First-principles data

With r2SCAN meta-GGA, we obtain for the (010) surface plane of aluminum selenide in No. 9 (13.4 Å thick layer) an E<sub>surf</sub> of 0.47 J/m^2. Calculations on the (11-20) surface of InGaAl2P4 in R3m (7.9 Å film) with r2SCAN meta-GGA (remark: doubtful: it includes the strain energy of another functional's geometry) yield an E<sub>surf</sub> of 0.86 J/m^2. Calculations on the (100) surface plane of titanium monosilicide in No. 65 (3.6 Å thick layer) with DFT (PBEsol) yield an E<sub>surf</sub> of 1.75 J/m^2. Calculations on the (11-20) surface of SiC2 in P-3m1 (8.7 Å film) with DFT (PBE) (remark: doubtful: it includes the strain energy of another functional's geometry) yield an E<sub>surf</sub> of 1.91 J/m^2. With r2SCAN meta-GGA, we obtain for the (100) surface plane of ordered Ga<sub>0.2</sub>Al<sub>0.8</sub>As in No. 44 (4.0 Å thick layer) (remark: doubtful: it includes the strain energy of another functional's geometry) an E<sub>surf</sub> of 0.67 J/m^2. Calculations on the (010) surface of NiAgCu2 in P21/m (6.6 Å film) with MACE-MPA-0 (machine-learned potential) yield an E<sub>surf</sub> of 1.20 J/m^2. Calculations on the (100) surface plane of ordered Zr<sub>0.5</sub>Ti<sub>0.5</sub>Si in No. 31 (5.6 Å thick layer) with DFT (PBE) yield an E<sub>surf</sub> of 1.82 J/m^2. With DFT (PBE), we obtain for the (010) surface plane of Ba<sub>3</sub>Cd<sub>2</sub>As<sub>4</sub> in No. 12 (9.3 Å thick layer) an E<sub>surf</sub> of 0.61 J/m^2. Calculations on the (10-10) surface plane of Hf<sub>2</sub>ZrC<sub>3</sub> in No. 164 (11.3 Å thick layer) with DFT (PBEsol) yield an E<sub>surf</sub> of 4.20 J/m^2. With r2SCAN meta-GGA, we obtain for the (001) surface plane of MgHfTiO<sub>5</sub> in No. 12 (10.1 Å thick layer) (remark: doubtful: it includes the strain energy of another functional's geometry) an E<sub>surf</sub> of 1.93 J/m^2. Calculations on the (100) surface of HfTiO4 in I-4m2 (9.7 Å film) with SevenNet-l3i5 (machine-learned potential) yield an E<sub>surf</sub> of 0.79 J/m^2. Calculations on the (11-20) surface plane of Ga<sub>2</sub>NP in No. 156 (7.0 Å thick layer) with r²SCAN+D4 yield an E<sub>surf</sub> of 0.58 J/m^2. With r²SCAN+rVV10+SOC, we obtain for the (10-10) surface plane of AuCuSn<sub>2</sub> in No. 164 (7.3 Å thick layer) (remark: doubtful: it includes the strain energy of another functional's geometry) an E<sub>surf</sub> of 1.00 J/m^2. With DFT (PBE), we obtain for the (100) surface plane of ordered Hf<sub>0.5</sub>Zr<sub>0.5</sub>O<sub>2</sub> in No. 59 (7.1 Å thick layer) an E<sub>surf</sub> of 0.98 J/m^2. With DFT-LDA, we obtain for the (010) surface plane of TiPtSi<sub>2</sub> in No. 26 (4.7 Å thick layer) (remark: doubtful: it includes the strain energy of another functional's geometry) an E<sub>surf</sub> of 1.61 J/m^2. With DFT (PBEsol), we obtain for the (110) surface of rock-salt SnSe in Fm-3m (10.6 Å film) an E<sub>surf</sub> of 0.47 J/m^2.